compound, space group, case, functional, remark, result
fluorinated α-Al2O3 (0001) surface with an F coverage of 15.3 nm⁻², -, "ligand transfer F* + TaCl5 → Cl* + TaFCl4, which hands Cl to a top Al atom (originally bonded to 3 O and 3 F), 1.37 nm² slab cell", rev-vdW-DF2//r2SCAN+rVV10, r2SCAN+rVV10 missed its lab check on barriers; a lower path may exist; a surface atom is also pulled from its site; the product has a lower form, "overall barrier (largest rise from any state to a later one, desorption included) 2.51 eV"
zinc-blende CdTe, -, "Va_{Cd}–Va_{Cd} complex, defect charge of -2", r2SCAN, -, Bader charge of Cd (one atom 7.4 Å from the defect's centre) 0.57 e
4H-SiC, -, "point defect H_{C}, 4H polytype, H displaced from the quasi-cubic C site, q = -1, without phonon-carrier scattering, orientation-averaged", r2SCAN + T-matrix and Boltzmann transport, "this method missed its lab check on dopants that give free carriers; the defect's scattering is probably a little low; rough, as a distortion around the defect is nearly unstable", lattice thermal conductivity at 300 K (1e17 defects/cm³) 425 W/(m K); lattice thermal conductivity at 300 K (1e18 defects/cm³) 394 W/(m K); lattice thermal conductivity at 300 K (1e19 defects/cm³) 269 W/(m K); lattice thermal conductivity at 300 K (1e20 defects/cm³) 103 W/(m K)
clean Ir(111) surface, -, "O atom (bonded to C; one of 3 alike) of intact adsorbed Co(CO)3(NO), coverage = 0.98/nm2", RPBE ΔSCF on r2SCAN+rVV10 geometries, "its lab check passed, but had no case like this; at best metastable, as a reacted form is lower", "core-level O 1s binding energy (from the Fermi level, calibrated to one measured line) 531.27 eV"
"Si0.5Ge0.5(100)-(2×1), with one H on each dimer atom, then modified (added O: 1.6 per nm²)", -, "recoil ejection of SiHO from the surface, kick along the outward normal to the group SiHO as a whole with ligands that it shared with its neighbours, which has 2 Si-Ge and 1 O-Si bonds to the surface and whose Si lies 1.36 Å below the highest atom, 1.22 nm² cell at 0 K", r2SCAN, not checked against measurements, frozen-atom removal energy (to take neutral SiHO far away with every atom frozen) 7.45 eV
rock-salt MgO, -, point defect B_{O}, r2SCAN, -, displacement of the B atom from the lattice site (charge +5) 1.78 Å
wurtzite GaN, "P63mc, hexagonal", "Ge_{Ga}–Va_{N} complex, charge +1, spin 1/2, about C3v symmetry, nucleus: Ga with 4 N at 1.94 to 1.97 Å, 3.18 Å from the atom with the most spin, mean of 6 alike", HSE06, -, quadrupole coupling eQVzz/h of ⁶⁹Ga 8.32 MHz; field-gradient asymmetry η 0.63; net spin on the atom (in its Voronoi cell) 0.000 electrons; net s spin on the atom (in its PAW sphere) -0.001 electrons; net p spin on the atom (in its PAW sphere) -0.001 electrons
the second intermediate in the aqueous cleavage of the Si-O bond of SiF3-OSiF3 (a cluster model of SiO2) by water (helped by H3PO4), -, "3 further explicit waters, etchant at 1 mol/L, associative path; at this point: adduct", B3LYP-D4/C-PCM, -, Si-O distance (bond to the leaving group) 1.667 Å
BN in the cubic F-43m structure with 1.56% of the N atoms replaced by Se (1.3×10²¹ cm⁻³), -, "periodic charge-neutral doping, pristine r2SCAN lattice constants, SOC not included", HSE06 on r2SCAN geometries, not checked against measurements, shift of the valence band edge on doping (aligned at the host's cores) 0.084 eV; spectral weight kept by the valence band edge 92 %; share of the valence band edge on Se 5.9 %; shift of the conduction band edge on doping (aligned at the host's cores) -0.186 eV; spectral weight kept by the conduction band edge 99 %; share of the conduction band edge on Se 3.6 %
GeO2/Ge(001) (model 2), -, added F atom (bonded to 1 Ge at 1.73 Å; 2.5 Å into the amorphous GeO2 from the interface) at a Ge dangling bond (backed by two O and one Ge) with added F (charge 0; 1.7 Å into the amorphous GeO2 from the interface) in a stack, r2SCAN ΔSCF on HSE06 geometries, atoms' shifts narrowly missed their lab check; one small model of the interface, "core-level F 1s binding energy (from the valence band maximum of Ge, calibrated to one measured line) 684.47 eV"
wurtzite AlN, -, "S_{N}–Sc_{Al} complex, charge 0, spin 1/2, about Cs symmetry, nucleus: N with 4 Al at 1.87 to 1.91 Å, 5.34 Å from the atom with the most spin", HSE06, "rough, as it's sensitive to the k-mesh", principal ¹⁴N hyperfine value (smallest in size) 3.50 MHz; principal ¹⁴N hyperfine value (middle in size) 3.52 MHz; principal ¹⁴N hyperfine value (largest in size) 3.99 MHz; core-polarization part of the isotropic ¹⁴N hyperfine coupling -0.04 MHz
ZnInGaO4, "R3m, rhombohedral", point defect Ti_{i}, DD-RSH-CAM, a lower state may be missing; a less sure level; less sure for a partly filled d or f shell; the host's gap may be too wide; the guest may have taken a host atom's site; this method missed its lab check, transition level above valence band (+4/+3) 3.27 eV
F/a-HfO2 at 6.7 F atoms nm⁻², -, "Si atom (in Cl5Si2; bonded to 3 Cl and Si) of reacted Si2Cl6 (split into Cl5FSi2 (with F from the slab, on Hf) and Cl (on Hf)), coverage = 0.84/nm2", HSE06 ΔSCF on r2SCAN+rVV10 geometries, "not checked against measurements; one small patch, and a learned potential made the glass; the surface is metastable, as it has a lower form; other products may be lower", core-level Si 2p3/2 binding-energy shift (relative to Si bonded to 3 Cl and Si in gaseous Si2Cl6) -0.07 eV
amorphous La2Si2O7, -, "reaction Si-O + HF → Si-F + H-O of one molecule with one Si-O bond, at one 1.61 Å bond picked for a low transition state, with the attacked Si bonded to 4 O, and the leaving O to 1 Si and 2 La at angles of 121° and 125° to the bond", r2SCAN on r2SCAN+rVV10 geometries, "barely checked against measurements; a learned potential made the glass; other bonds change too; probably about 0.2 eV too low, to judge by coupled cluster on molecules; the search is unsure in glasses with a metal; includes the molecule's move from another atom, where it may react more easily; next to no barrier is left with zero-point energy; the attacked bond doesn't fully break", activation barrier (from the molecule's lowest state beside the bond) 0.02 eV
"graphene (free-standing) with a six-atom, single-ring vacancy, plus one S atom", -, at its landing site, rev-vdW-DF2 on r2SCAN+rVV10 geometries, -, size of the largest atomic moment that opposes the main one (in its PAW sphere) 0.51 μB; size of the largest atomic moment (in its PAW sphere) 0.51 μB
additional Ar atom in a-Ti35Al15N50, -, "in one cell, at the highest saddle of the easiest endless path, with nearby atoms Ti 2.32, N 2.44, Al 2.51, N 2.52, N 2.57, Ti 2.59, Al 2.61 Å away, without zero-point energy", RPBE on rescaled r2SCAN geometries, "not checked against measurements; a site's energy may be too low, if the glass itself settled; a cell of the glass isn't fully settled; the settled glass's own saddles weren't calculated, which makes the barrier unsure; a most stable site has a host atom moved to another place, and a lower one may have been missed; an unconverged hop may be higher; for H in metallic glasses such barriers are mostly above the measured ones; a learned potential made the glass", activation energy of diffusion 5.38 eV
WSi2, -, "[1-11]-oriented step edge on the (110) face, C11b-type, single-height unreconstructed step, vicinal (4 3 -1) slab, terrace width 13.7 Å, 3rd most stable step-edge termination in PBEsol with chemical potentials at the midpoint of their range, lowest-coordinated atom W (CN = 5), Si-deficient by 1 atom per step period relative to stoichiometry, W site with CN = 5 (cutoff 3.13 Å)", PBEsol, -, outward displacement from the bulk site (normal to the vicinal surface) -0.21 Å; mean change in its bond lengths from the bulk -3.7 %; centre of its occupied d states (relative to the Fermi level) -2.05 eV
CH2 on partially silylated alpha-cristobalite SiO2(101) with 2.4 OSiMe3 and 2.4 OH per nm², -, "non-dissociative adsorption, θ = 0.61 nm⁻²", r2SCAN+rVV10, "distant slab atoms move, so it may depend on the cell's size; one of several forms of this termination; at best metastable, as a reacted form is lower in r2SCAN+rVV10", net Bader charge on the adsorbate 0.03 e; vacuum level shift on adsorption -0.03 eV; magnitude of the adsorbate's Hirshfeld spin moment 1.81 μB
cubic diamond (C), -, "Ge_{C}–S_{C} complex, charge -1, spin 1/2, about Cs symmetry, nucleus: C with 4 C at 1.53 to 1.59 Å, 4.56 Å from the atom with the most spin", PBEsol on HSE06 geometries, -, isotropic ¹³C hyperfine coupling a 61.7 MHz; axial ¹³C hyperfine coupling b (A∥ = a + 2b) -0.23 MHz; net spin on the atom (in its Voronoi cell) 0.019 electrons
reaction Ru(CH2CHCHCH2)(PhEt)* → Ru(CH2CHCHCH2)* + PhEt* on Ru(10-15) precovered with 5.9 NH per nm², -, "1.69 nm² cell, PhEt: ethylbenzene", r2SCAN+rVV10//rev-vdW-DF2, "the same calculation in rev-vdW-DF2 missed its lab check on clean surfaces' barriers; the barrier may be far too high, as the path may not begin at the reactant's lowest pose; the layer rearranges into a higher form than its reference, and a lower one may exist; the search may have missed a lower arrangement of the layer; the clean surface's value is doubtful", "energy of the transition state less that on the clean surface, both relative to the gas 2.80 eV"
Pt in place of one Zr atom 4.3 Å below the Si-terminated ZrSi2(021) surface, -, axes c < a < b, RPBE on rescaled rev-vdW-DF2 geometries, the same calculation in rev-vdW-DF2 missed its lab check on pure metals, "substitution energy (Pt taken from solid Pt, Zr returned to solid Zr) 2.77 eV; segregation energy (from the like site 4.6 Å deep, negative if this site is favored) 0.21 eV"
a-In-Zn-O (cation ratio In:Zn = 1:2), -, "Zn atom (neighbours O at 1.97, 2.00, 2.16 and 2.17 Å; H at 1.76 Å; nearest metal Zn at 2.66 Å; 1.76 Å from the defect) at an O vacancy holding one H (charge -1; as H on metal; the missing O was bonded to 2 In and 2 Zn; nearest metals Zn at 1.9 Å, In at 1.9 Å, Zn at 2.4 Å, In at 2.6 Å and Zn at 3.0 Å)", LAK on r2SCAN geometries, "such values missed their lab check; a learned potential made the glass; it may ionize in a larger cell; metals trap two of the electrons, and in HSE06 such forms are almost never as stable as charge +1; the sign means little, as η is near 1", quadrupole coupling C_Q of ⁶⁷Zn 15.9 MHz; field-gradient asymmetry η 0.91
3C-GaP, -, "O_{P}–Va_{Ga} complex, charge 0, spin 1, about C3v symmetry, nucleus: Ga with 4 P at 2.36 to 2.37 Å, 4.65 Å from the atom with the most spin, mean of 3 alike", PBEsol on HSE06 geometries, the isotropic part lacks core polarization, isotropic ⁶⁹Ga hyperfine coupling a -4.43 MHz; axial ⁶⁹Ga hyperfine coupling b (A∥ = a + 2b) -0.12 MHz
4H polytype of SiC (P6₃mc) with magnesium substituted for 6.25% of its carbon atoms (3.0×10²¹ dopants per cm³), -, "periodic array of neutral dopants, site beside 4 Si (quasi-cubic), at the undoped r2SCAN lattice, site symmetry 1, no spin-orbit coupling", TASK on r2SCAN geometries, "not checked against measurements; the structure may be peculiar to so small a cell; another form is close in energy, and other methods may prefer it; the conduction band edge is ill-defined", shift on doping of the fourth-lowest level into which the conduction band edge splits 0.231 eV; spectral weight of the fourth-lowest level into which the conduction band edge splits 10 %; shift on doping of the fifth-lowest level into which the conduction band edge splits 0.347 eV; spectral weight of the fifth-lowest level into which the conduction band edge splits 13 %; shift on doping of the sixth-lowest level into which the conduction band edge splits 0.619 eV; spectral weight of the sixth-lowest level into which the conduction band edge splits 8.0 %
CH3C(O)O adsorbed on Rh(100), -, -, optB88-vdW//rev-vdW-DF2, the same calculation in rev-vdW-DF2 missed its lab check, "formation energy (against CH4(g), H2O(g) and H2(g)) 1.16 eV"
a C dangling bond (backed by three Si) with added O near the interface of SiO2 on the polar faces of 4H-SiC, -, "1.0 Å into the 4H-SiC from interface 2, the C face, (000-1), of 4H-SiC against SiO2", HSE06, one site in one model; shallow levels aren't counted; a lower structure may be missing; the passivant also bonds to other atoms, stable charge with the Fermi level at the VBM of 4H-SiC 1 e; stable charge with the Fermi level at the CBM of 4H-SiC -1 e
Mg3CdTe4, "P-43m, cubic", "point defect C_{Te}, alloy with ordered site occupancies", HSE06, this charge state isn't settled, "distance from the C atom to its nearest neighbour, Te (charge +3) 2.16 Å; displacement of the C atom from the lattice site (charge +3) 2.09 Å; distance from the C atom to its nearest neighbour, Te (charge +2) 2.05 Å; displacement of the C atom from the lattice site (charge +2) 1.21 Å; distance from the C atom to its nearest neighbour, Te (charge +1) 2.17 Å; displacement of the C atom from the lattice site (charge +1) 1.32 Å"
"hydroxylated bixbyite In2O3(111), with 3.4 bridging OH per nm²", -, "reaction O-H* + InMe2(dmp) → O-InMe2* + NMe2Pr (first ligand exchange; dmp = 3-dimethylaminopropyl), 1.78 nm² cell", rev-vdW-DF2//r2SCAN+rVV10, not checked against measurements, "reaction energy (from the separated reactants to the separated products) -0.72 eV; reaction energy (from the separated reactants to the separated products, at the best site found) -1.27 eV; reaction energy (from the separated reactants to the adsorbed products, before desorption) -1.39 eV; desorption energy of the gaseous product 0.67 eV"
monoclinic Ga2O3, -, "Fe_{Ga}–Li_{Ga} complex, charge +1, spin 3, on the Ga site with 4 O at a mean 1.84 Å and the Ga site with 6 O at a mean 2.00 Å, about C1 symmetry", PBEsol on HSE06 geometries, not a gapped ground state in this method, net spin on all the Fe atoms 3.14 electrons; net spin on all the Ga atoms 0.02 electrons; net spin on all the Li atoms 0.00 electrons; net spin on all the O atoms 2.84 electrons
β-Si3N4, "P63/m, hexagonal", "point defect P_{N}, 6h N site, -2 charge state, off-site relaxed P, carrier–phonon scattering neglected, defect density 1×10²⁰ /cm³, isotropic average", HSE06 (partly with r2SCAN force constants) + T-matrix and Boltzmann transport, the same calculation in r2SCAN missed its lab check on dopants that give free carriers; the defect's scattering is probably a little low; this method makes the pure crystal's conductivity far too high, lattice thermal conductivity at 300 K (with only the defect's force-constant change) 90.3 W/(m K)
monoclinic ZrO2, P21/c, "Cl on O's site next to Sc on Zr's site, charge +1, spin 1/2, on the O site with 3 Zr at a mean 2.09 Å, about C1 symmetry, nucleus: Zr with 7 O at 2.06 to 2.26 Å, 2.26 Å from the atom with the most spin", PBEsol on HSE06 geometries, this charge is never the stable one; the isotropic part is numerically unsure by about 3 MHz; the isotropic part lacks core polarization, isotropic ⁹¹Zr hyperfine coupling a 6.27 MHz
a-Ga-Zn-O (cation ratio Ga:Zn = 1:5), -, "O atom (neighbours Zn at 1.95 Å (which has 3 O), Zn at 1.97 Å (4 O), Zn at 2.02 Å (4 O), Zn at 2.02 Å (4 O); 2.99 Å from the defect) at an O vacancy (charge 0; the missing O was bonded to 2 Ga and 1 Zn; nearest metals Ga at 1.5 Å, Ga at 1.5 Å, Zn at 2.1 Å, Zn at 3.0 Å and Zn at 3.4 Å)", r2SCAN, such values missed their lab check; a learned potential made the glass, quadrupole coupling C_Q of ¹⁷O 2.68 MHz; field-gradient asymmetry η 0.55